[r2SCAN] Hf2NbN2 (space group R3m): density = 11.89 g/cm³, mean distance to the nearest neighbour = 2.245 Å, lattice constant a = 3.111 Å, lattice constant c = 23.89 Å, mean distance from the Nb site to its 6 nearest neighbours = 2.230 Å
[HSE06] ordered Sr0.5Ca0.5Ag2S2 (space group C2/m): density = 5.263 g/cm³, mean distance to the nearest neighbour = 2.691 Å, lattice constant a = 15.68 Å, lattice constant b = 4.253 Å, lattice constant c = 7.363 Å, β of the conventional cell = 118.0 °
[HSE06] Ba3MgO4 (space group Pm-3m): density = 5.456 g/cm³, mean distance to the nearest neighbour = 2.670 Å, lattice constant a = 5.340 Å, mean distance from Mg to its 6 nearest neighbours = 2.670 Å, mean distance from Ba to its 6 nearest neighbours = 2.670 Å
[r2SCAN] MgYCuGa (space group F-43m): density = 5.377 g/cm³, mean distance to the nearest neighbour = 2.913 Å, lattice constant a = 6.727 Å, mean distance from the Cu site to its 8 nearest neighbours = 2.913 Å
[r2SCAN+rVV10] SnC2N2Se2 (space group P-1): density = 3.702 g/cm³, mean distance to the nearest neighbour = 1.490 Å, lattice constant a = 5.017 Å, lattice constant b = 5.806 Å, mean distance from the Se site to its first shell of neighbours = 1.776 Å
[r2SCAN] zinc-blende SiGe (space group F-43m), +1.2% biaxial strain in the (110) plane: density = 3.852 g/cm³, mean distance to the nearest neighbour = 2.409 Å, shortest distance from Ge to its first shell of neighbours = 2.409 Å, longest distance from Ge to its first shell of neighbours = 2.423 Å, strain normal to the (110) plane = -0.478 %
[rVV10] HfWSe2Te2 (space group P-6m2): density = 8.361 g/cm³, mean distance to the nearest neighbour = 2.754 Å, lattice constant a = 3.586 Å, lattice constant c = 13.83 Å, mean distance from the Hf site to its 6 nearest neighbours = 2.879 Å
[PBEsol] RuNiGe2 (space group Fm-3m): density = 9.566 g/cm³, mean distance to the nearest neighbour = 2.581 Å, lattice constant a = 5.961 Å, mean distance from the Ge site to its 8 nearest neighbours = 2.581 Å
[PBEsol] Nowotny–Juza LiMgAs: density = 3.027 g/cm³, mean distance to the nearest neighbour = 2.664 Å, lattice constant a = 6.153 Å, mean distance from the As site to its 8 nearest neighbours = 2.664 Å [measured: a = 6.181 Å (MgAgAs type)]
[PBEsol] WGeO4 (space group I4_1md): density = 8.219 g/cm³, mean distance to the nearest neighbour = 1.971 Å, lattice constant a = 6.463 Å, lattice constant c = 6.201 Å, mean distance from W to its 6 nearest neighbours = 1.986 Å
[PBEsol] CsYIn2I5Br (space group P1): density = 4.256 g/cm³, mean distance to the nearest neighbour = 3.068 Å, lattice constant a = 8.279 Å, lattice constant b = 8.456 Å, lattice constant c = 8.810 Å, mean distance from Br to its nearest neighbour = 2.775 Å
[r2SCAN] CsCl-type TiCu: density = 6.488 g/cm³, mean distance to the nearest neighbour = 2.646 Å, lattice constant a = 3.055 Å, mean distance from the Cu site to its 8 nearest neighbours = 2.646 Å [measured: TiCu (amorphous): density = 6.25 g/cm³]
[r2SCAN] Hf2MoN (space group Immm): density = 12.04 g/cm³, mean distance to the nearest neighbour = 2.125 Å, lattice constant a = 3.280 Å, lattice constant b = 3.998 Å, lattice constant c = 9.820 Å, mean distance from the Mo site to its 2 nearest neighbours = 1.999 Å
[PBEsol] RbFeSe2 (space group I-4m2) (remark: not the ground state): density = 5.040 g/cm³, mean distance to the nearest neighbour = 2.557 Å, lattice constant a = 3.923 Å, lattice constant c = 12.81 Å, mean distance from the Fe site to its 4 nearest neighbours = 2.250 Å
[HSE06] YAl2B2N5 (space group Imm2): density = 4.145 g/cm³, mean distance to the nearest neighbour = 1.724 Å, lattice constant a = 2.935 Å, lattice constant b = 14.49 Å, lattice constant c = 4.419 Å, mean distance from the Y site to its 4 nearest neighbours = 2.191 Å
[r2SCAN] ordered Sr3Al2As2.5P1.5 (space group P1): density = 3.876 g/cm³, mean distance to the nearest neighbour = 2.639 Å, lattice constant a = 6.779 Å, lattice constant b = 8.476 Å, lattice constant c = 8.491 Å, mean distance from P to its 2 nearest neighbours = 2.401 Å